Simulation summary

compound, symmetry, case, method, remark, result
"In-Ga-Zn oxide (amorphous, 2:1:1 metal atomic ratio)", -, "Zn atom (bonded to 4 O at 1.89 to 2.00 Å), quenched sample no. 8, free of defects", r2SCAN with semicore states, such values missed their lab check; a learned potential made the glass, quadrupole coupling C_Q of ⁶⁷Zn -16.3 MHz
"SiH2(NHtBu)2 adsorbed on Si0.5Ge0.5(100), with OH on each dimer's Si and H on its Ge, on alternate sides of the row", -, "coverage 0.41 per nm², intact", ωB97M-V//r2SCAN+rVV10, not checked against measurements; one random arrangement of the alloy, adsorption energy (negative if bound) -1.02 eV
"N-site-doped AlN (P63mc, [As]/([As]+[N]) = 2.78%, N_As = 1.3×10²¹ cm⁻³)", -, "neutral dopants in a periodic supercell, undoped r2SCAN lattice parameters, without SOC", r2SCAN, not checked against measurements; the valence band edge is ill-defined, calculated mean energy of the As p level in the gap (above the valence band edge) 0.79 eV; calculated bottom of the As p level in the gap (above the valence band edge) 0.47 eV; calculated top of the As p level in the gap (above the valence band edge) 1.08 eV; filling of the As p level in the gap 100 %; share on As of the As p level in the gap 38 %
the aqueous cleavage of the Si-H bond of Si(OSiH3)2(SiH3)-H (a cluster model of silicon's native oxide) by HF2⁻ with NH4⁺, -, "3 further explicit waters, etchant at 1 mol/L, its parts already together, associative path", PBE0-D3(BJ)/SMD//B3LYP-D4, this method missed its lab check, "Gibbs energy barrier at 25 °C (largest rise from the reactants or any minimum reached first) 59.9 kJ/mol; log10 of the Eyring rate per bond in s⁻¹ (25 °C, 1 mol/L of preassociated etchant) 2.3"
amorphous ternary oxide containing gallium and zinc in a mole ratio of 2 to 1, -, "O atom (bonded to 2 Ga and 1 Zn; 3.44 Å from the defect) at interstitial H (charge -1; as H on metal; nearest metals Ga at 1.5 Å, Zn at 2.2 Å, Ga at 2.7 Å, Ga at 3.2 Å and Zn at 3.7 Å)", HSE06 on r2SCAN geometries, such values missed their lab check; a learned potential made the glass; usually not the lowest form at this charge, quadrupole coupling C_Q of ¹⁷O 5.57 MHz
dissociation of adsorbed SiH4 into SiH3* and H* on Si-terminated MoSi2(112) (tetragonal phase) bearing 1.8 C6H6 per nm², -, in-plane cell area 1.65 nm², harmonic transition-state theory on r2SCAN+rVV10//rev-vdW-DF2, the same calculation in rev-vdW-DF2 missed its lab check on clean surfaces' barriers; an adsorbed state may be short-lived, "log10 of the backward rate constant in s⁻¹ (300 °C, per site at unit coverages) 2.7"
amorphous MgSiO3, -, "reaction Mg-O + NH3 → Mg-NH2 + H-O of one molecule with one Mg-O bond, at one 1.88 Å bond picked for a low product, with the attacked Mg bonded to 4 O, and the leaving O to 1 Si and 2 Mg at angles of 118° and 119° to the bond", r2SCAN on r2SCAN+rVV10 geometries, not checked against measurements; a learned potential made the glass; other bonds change too; the search is unsure in glasses with a metal, energy of the molecule beside the bond before it reacts (relative to the free gas and the empty glass) -0.94 eV
hexagonal La2O3, P-3m1, "Sb on La's site, charge +1, spin 1/2, about C3v symmetry, nucleus: La with 7 O at 2.34 to 2.66 Å, 3.65 Å from the atom with the most spin, mean of 3 alike", HSE06, this charge is never the stable one, net spin on the atom (in its Voronoi cell) 0.002 electrons
amorphous ternary oxide containing indium and zinc in a mole ratio of 2 to 1, -, "In atom (bonded to 6 O; 2.58 Å from the defect) at an O vacancy with one H 4.4 Å away (charge -1; as H on metal; the missing O was bonded to 2 In and 2 Zn; the metals nearest to the vacant site are In at 1.8 Å, In at 2.0 Å, Zn at 2.2 Å, Zn at 3.2 Å and In at 3.5 Å)", LAK on r2SCAN geometries, "such values missed their lab check, which had only other elements; a learned potential made the glass; the structure isn't a minimum in HSE06; it may ionize in a larger cell; metals trap two of the electrons, and in HSE06 such forms are almost never as stable as charge +1", quadrupole coupling C_Q of ¹¹⁵In -124 MHz
amorphous ternary oxide containing gallium and zinc in a mole ratio of 1 to 1, -, "O atom (bonded to 1 Ga and 3 Zn; 3.24 Å from the defect) at an O vacancy holding one H (charge +1; as H on metal; the missing O was bonded to 2 Ga and 1 Zn; nearest metals Ga at 1.6 Å, Ga at 2.0 Å, Zn at 2.5 Å, Zn at 3.1 Å and Zn at 3.3 Å)", LAK on r2SCAN geometries, such values missed their lab check; a learned potential made the glass, quadrupole coupling C_Q of ¹⁷O -3.85 MHz
alpha-quartz SiO2, -, "(C(Si)–H(i)) defect complex, overall spin moment 0 μB when the defect charge is +1, 1 μB when it is 0, metastable arrangement when it is 0", HISS, one charge is never the lowest (negative U); this method missed its lab check, transition level above valence band (+1/0) 5.82 eV; transition level below conduction band (+1/0) 3.16 eV
Ge–O scission by OH⁻(aq) in the Ge(OH)3-OSiH3 cluster representing the oxide of SiGe, -, "no added explicit water, 1 mol L⁻¹ etchant, associative reaction path", ωB97M-V/C-PCM//B3LYP-D4, this method missed its lab check; the change with temperature is unreliable; with so few waters the barrier may be far off, "log10 of the Eyring rate per bond in s⁻¹ (80 °C, 1 mol/L of etchant) 7.6"